When MoRh3Al2 [P4/mmm] is calculated with DFT-LDA (remark: doubtful: the average over energy may be far from the value at the Fermi level itself, and can even change the other way), the average DOS within approximately ±0.2 eV of the Fermi level is 0.402 states/eV per atom.

When white tin (tin) (shear strain of +4.5% between the [110] and [001] directions) is calculated with r²SCAN, the average DOS within approximately ±0.2 eV of the Fermi level is 0.447 states/eV per atom, the average electron speed at the Fermi level is 13.12 10⁵ m/s, the strain energy is 4.195 meV/atom and the tangential stress is 1.128 GPa.

We ran GGA-PBEsol on hexagonal CaAuBi [P6₃mc] (biaxially strained by +1.5% in the (0001) plane) and found that its average DOS within approximately ±0.2 eV of the Fermi level is 0.154 states/eV per atom, its strain energy is 4.941 meV/atom and its mean in-plane stress σ_∥ (positive = tensile) is 2.053 GPa.

We ran r²SCAN on CaCoZn3 [Pm-3m] (at 15 GPa) and found that its average DOS within approximately ±0.2 eV of the Fermi level is 0.353 states/eV per atom.

We ran TM on NbV2Se4Te2 [P3m1] and found that its average DOS within approximately ±0.2 eV of the Fermi level is 0.606 states/eV per atom, its degree of spin polarisation around E_F is -15.51 % and its maximum spin magnetic moment on a single atom is 0.965 Bohr magnetons.

We ran LAK on monoclinic Ti₂CoAl₅ [C2/m] and found that its average DOS within approximately ±0.2 eV of the Fermi level is 0.544 states/eV per atom.

When hexagonal Zr₂NiBiP [P6₃/mmc] is calculated with vdW-DF3-opt2, the average DOS within approximately ±0.2 eV of the Fermi level is 0.824 states/eV per atom.

When monoclinic Co₃CuAl₄ [P2/m] (uniaxial strain ε = +1.2% along [001]) is calculated with mBEEF, the average DOS within approximately ±0.2 eV of the Fermi level is 0.477 states/eV per atom, the strain energy is 1.303 meV/atom and the uniaxial tensile stress (negative in compression) is 3.258 GPa.

We ran HSE on rhombohedral In₂Ga₂AsSb₃ [R-3m] (uniaxial strain ε = -0.75% along [0001]) (remark: doubtful) and found that its average DOS within approximately ±0.2 eV of the Fermi level is 0.436 states/eV per atom.

We ran SOGGA on cubic RhCo₇ [Fm-3m] (biaxially strained by +4.5% in the (001) plane) and found that its average DOS within approximately ±0.2 eV of the Fermi level is 1.241 states/eV per atom, its degree of spin polarisation around E_F is -66.30 % and its maximum spin magnetic moment on a single atom is 1.805 Bohr magnetons.

When tetragonal YbNi₂As₂ [I4/mmm] (biaxially strained by +2% in the (100) plane) is calculated with rSCAN, the average DOS within approximately ±0.2 eV of the Fermi level is 0.506 states/eV per atom.

We ran GGA-PBEsol on LuPb [I41/amd] and found that its average DOS within approximately ±0.2 eV of the Fermi level is 0.369 states/eV per atom and its average electron speed at the Fermi level is 5.340 10⁵ m/s.

When monoclinic FeP₂S₄ [C2/m] is calculated with GGA-PBEsol, the average DOS within approximately ±0.2 eV of the Fermi level is 0.435 states/eV per atom, the Hill-averaged shear modulus G_H is 47.21 GPa, the modulus of elasticity (Hill average) is 106.2 GPa, the Poisson's ratio from the Hill-averaged bulk and shear moduli is 0.125, the polycrystalline longitudinal sound velocity is 5.477 km/s and the transverse elastic wave velocity in the polycrystal is 3.585 km/s.

We ran GGA-PBEsol on monoclinic Rh₂Co [C2/m] and found that its average DOS within approximately ±0.2 eV of the Fermi level is 1.402 states/eV per atom, its degree of spin polarisation around E_F is 11.53 % and its maximum spin magnetic moment on a single atom is 1.855 Bohr magnetons.

When AlB2-type titanium diboride (uniaxial strain ε = +2.4% along [11-20]) is calculated with HSE, the average DOS within approximately ±0.2 eV of the Fermi level is 0.097 states/eV per atom, the strain energy is 9.989 meV/atom and the uniaxial tensile stress (negative in compression) is 15.64 GPa.

We ran DFT-LDA on cubic Cu₃AsS₄ [P-43m] (biaxially strained by -2.4% in the (001) plane) and found that its average DOS within approximately ±0.2 eV of the Fermi level is 0.300 states/eV per atom.

We ran HSE on tetragonal YPd₅Al₄ [P4/mmm] (+1.5% [100] uniaxial strain, lateral dimensions fixed) (remark: doubtful) and found that its average DOS within approximately ±0.2 eV of the Fermi level is 0.317 states/eV per atom.

We ran rMS-RPBEl on monoclinic PbSi₄C₄Sn [Cm] and found that its average DOS within approximately ±0.2 eV of the Fermi level is 0.148 states/eV per atom.

We ran PBEsol+SOC on tetragonal FeNi₂Al₄ [I4/mmm] and found that its average DOS within approximately ±0.2 eV of the Fermi level is 0.498 states/eV per atom, its maximum spin magnetic moment on a single atom is 0.933 Bohr magnetons and its maximum absolute local orbital moment is 0.017 Bohr magnetons.

When tetragonal TaW₄Cr₄ [I4/mmm] is calculated with r2SCAN+SOC, the average DOS within approximately ±0.2 eV of the Fermi level is 0.492 states/eV per atom.

We ran r2SCAN+rVV10 on monoclinic IrNiCu₂ [C2/m] (biaxially strained by +2% in the (100) plane) and found that its average DOS within approximately ±0.2 eV of the Fermi level is 0.988 states/eV per atom and its average electron speed at the Fermi level is 2.825 10⁵ m/s.

When trigonal Au₅Ag₄Sb [P3m1] (at a pressure of 16 GPa) is calculated with revTPSS, the average DOS within approximately ±0.2 eV of the Fermi level is 0.258 states/eV per atom.

When FeIr2Zn [P4/mmm] is calculated with SOGGA (remark: not the ground state), the average DOS within approximately ±0.2 eV of the Fermi level is 0.867 states/eV per atom, the average electron speed at the Fermi level is 3.919 10⁵ m/s, the degree of spin polarisation around E_F is 17.89 %, the Hill-averaged shear modulus G_H is 116.6 GPa, the modulus of elasticity (Hill average) is 303.5 GPa and the C11 is 448.6 GPa.

We ran mBEEF on tetragonal ScPdNS [P4/mmm] (in the ScNiNS lattice) and found that its average DOS within approximately ±0.2 eV of the Fermi level is 0.232 states/eV per atom and its average electron speed at the Fermi level is 9.022 10⁵ m/s.

When cubic niobium metal [Im-3m] (biaxially strained by +0.8% in the (110) plane) is calculated with optB88-vdW, the average DOS within approximately ±0.2 eV of the Fermi level is 1.617 states/eV per atom, the average electron speed at the Fermi level is 5.356 10⁵ m/s, the strain energy is 0.263 meV/atom and the mean in-plane stress σ_∥ (positive = tensile) is 0.515 GPa.

When YIn3N4 [Pm-3m] is calculated with DFT-LDA, the average DOS within approximately ±0.2 eV of the Fermi level is 0.091 states/eV per atom, the Hill-averaged shear modulus G_H is 110.1 GPa, the modulus of elasticity (Hill average) is 275.3 GPa, the C11 is 313.6 GPa, the C12 is 118.4 GPa and the C44 is 119.4 GPa.

We ran AM05 on CaLaFe4Si4 [P4/mmm] (on the lattice of CaLaFe4Ge4) and found that its average DOS within approximately ±0.2 eV of the Fermi level is 0.926 states/eV per atom.

We ran r²SCAN on orthorhombic ZrNiSi₃ [Cmmm] (at a pressure of 3 GPa) and found that its average DOS within approximately ±0.2 eV of the Fermi level is 0.197 states/eV per atom.

We ran HSE on rhombohedral NiCo₃Ge₃Si [R3] and found that its average DOS within approximately ±0.2 eV of the Fermi level is 0.281 states/eV per atom.

When Hf5Se4 [I4/m] (on the lattice of Ti5Se4) is calculated with GGA-PBEsol, the average DOS within approximately ±0.2 eV of the Fermi level is 0.454 states/eV per atom.

When Fe2Rh4InGa [P4/mmm] is calculated with MGGAC, the average DOS within approximately ±0.2 eV of the Fermi level is 0.375 states/eV per atom, the degree of spin polarisation around E_F is -39.48 % and the maximum spin magnetic moment on a single atom is 3.412 Bohr magnetons.

We ran SCAN+rVV10 on orthorhombic Mo₂RhPt [Cmmm] (shear strain of +2.25% between the [100] and [010] directions) and found that its average DOS within approximately ±0.2 eV of the Fermi level is 0.602 states/eV per atom, its average electron speed at the Fermi level is 5.276 10⁵ m/s, its strain energy is 4.738 meV/atom and its tangential stress is 4.718 GPa.